Simulation summary

RbAgCd4As2 (R-3m) | DFT (r2SCAN) | mass density 6.06 g cm⁻³ | energy above the lowest-energy combination of other phases 40 meV atom⁻¹ | energy of cohesion 1.97 eV per atom | total DOS at the Fermi energy 0.11 per eV per atom
LiCaPd (No. 62), wavelength: 633, thickness: 10 | DFT (PBEsol) | C*_ab 4 | fraction of incident solar radiation absorbed by a flat surface 40 % | T_vis (daylight, 10 nm thick film) 37 % | energy width of the hyperbolic regime 0.00 eV | reflectance difference between polarizations at 633 nm 7 points
Pd2SbAs (No. 187) | DFT (PBEsol) | magnetization M 0.00 μ_B/atom
byströmite (magnesium antimonate) | r²SCAN, of the electrons alone, at long wavelengths | birefringence 0.081 | RI 1.952 [experiment: refractive index = 1.885 (bystromite, at 589 nm)]
K3TbF6 (R3) | DFT (r2SCAN) | maximum thickness-extensional electromechanical coupling k_t² 3.3 % | maximum longitudinal piezoelectric strain coefficient 12.6 pC/N | e_33,max 0.25 C m⁻² | highest e31,f of a substrate-clamped film 0.19 C m⁻² | g_33,max 211.2 mV m/N | max. harvester FoM e31,f²/ε 0.6 GPa
BaSnS2 (No. 166) | r²SCAN+rVV10 | magnetization M 0.00 μ_B/atom
LaCuSb2 (No. 129) | r²SCAN+rVV10 | smallest unscreened plasma frequency for any polarisation direction 1.57 eV | maximum plasma frequency over all directions 5.82 eV | √⟨v_F²⟩ 7.86 10⁵ m/s | ρλ figure of merit 20.7 10⁻¹⁶ Ω m² | best-axis ρλ product 15.0 10⁻¹⁶ Ω m² | product of bulk resistivity and mean free path along the least favourable axis 84.4 10⁻¹⁶ Ω m²
KMn2AuP2 (I4mm) | r²SCAN+rVV10 | theoretical energy band gap 0.63 eV
1T-ZrS2 (P-3m1) | hybrid DFT (HSE06) | theoretical energy band gap 1.75 eV [experiment: band gap = 1.68 eV (1T)]
AlB2-type DyGa2 | DFT (r2SCAN) | orientationally averaged coefficient of linear thermal expansion α_L at 300 K from fully quasiharmonic r²SCAN calculations 13.6 ppm/K | r²SCAN fraction of the positive part of CTE(300 K) compensated by modes with γ_i < 0 0.0 %
AgCdAl8 (P4mm) | DFT (r2SCAN) | mass density 4.36 g cm⁻³ | energy above the lowest-energy combination of other phases 35 meV atom⁻¹ | energy of cohesion 3.25 eV per atom | total DOS at the Fermi energy 0.34 per eV per atom
RbLiCl2 (No. 129) | r²SCAN+rVV10 | mass density 2.68 g cm⁻³ | energy above the lowest-energy combination of other phases 3 meV atom⁻¹ | energy of cohesion 3.47 eV per atom